a mean-field microkinetic model on r2SCAN+rVV10//rev-vdW-DF2 (worse than guessing on published processes) run on Ru growth on Ru(10-15) by thermal ALD, half-cycle A: Ru(dmbd)(CO)3, half-cycle B: N2H4, doses: 10 Pa for 2 s then 100 Pa for 10 s, with 5 s purges, dmbd: 2,3-dimethylbutadiene (remark: this model missed its lab check; every site acts as a step edge in the model; the model has no sink for the precursor's carbon, so any that stays limits growth; self-limited growth, with solid C favoured) finished: net Ru growth per cycle (400 °C) = 0.26 atoms/nm²